Computed values

Task: estimate the r2SCAN ΔSCF on r2SCAN+rVV10 geometries result for a Cl atom (in Cl2OV; bonded to V, and to Hf of the surface) of the adsorbed product of the step O-H* + VOCl3 → O-VOCl2* + HCl on hydroxylated m-HfO2(-111) with terminal and bridging OH coverages of 2.3 and 2.3 nm⁻² (at a coverage of 0.76/nm²) (remark: not checked against measurements; the product may have lower forms).
Answer: core-level Cl 2p3/2 binding-energy shift (relative to Cl bonded to V in gaseous VOCl3) -2.42 eV, initial-state part of the Cl 2p3/2 shift (relative to Cl bonded to V in gaseous VOCl3) -1.22 eV and final-state (screening) part of the Cl 2p3/2 shift (relative to Cl bonded to V in gaseous VOCl3) -1.20 eV

Q: What does RPBE ΔSCF on r2SCAN+rVV10 geometries give for a Cl atom (bonded to Ta) of intact adsorbed TaCl5 on bare cubic TaN(100), distorted (coverage 0.65 per nm²) (remark: not checked against measurements; the thin slab distorts; the surface is metastable, as it has a lower form; the slab is probably too thin, so it may be 0.4 eV off; a charge-transfer final state, so the main line may lie higher)?
A: The core-level Cl 2p3/2 binding-energy shift (relative to Cl bonded to Ta in gaseous TaCl5, a mean over 5 such atoms, after adding the adsorbate-free surface's work function) is -4.85 eV.